DFT results

Calculations on a surface In atom (bonded to 5 O, and to N of the adsorbate; 1.2 Å below the adsorbate-free surface's top heavy atom) beside intact adsorbed SiMe3(NMe2) on bare bixbyite In2O3(111) (coverage 0.56 per nm²) with PBEsol ΔSCF on r²SCAN+rVV10 geometries (remark: its lab check passed, but had no case like this) yield an In 3d5/2 BE shift from the substrate signal of 0.11 eV.